a learned potential, on a structure that the potential relaxed and DFT didn't gives CoMnSe3 [Pmn21, orthorhombic] a volume of the MLFF-optimized structure without DFT optimization of 18.52 Å3/atom, a MLFF formation energy E_form of the MLFF-optimised structure without DFT re-optimisation of -0.580 eV/atom and a machine-learned force field energy above the hull of competing phases (MLFF-optimised geometry, not optimised by DFT) of 48 meV/atom. r²SCAN gives FePd2Ge3 [Pnma, orthorhombic] a net magnetization of 0.0 μB per atom. GGA-PBEsol gives Ti3MnFe2N [Fd-3m, cubic] an elastic shear modulus of 133 GPa and a tensile modulus of 333 GPa. r²SCAN gives V2Ni [P4/nmm, tetragonal] a cell volume per atom of 12 Å3/atom.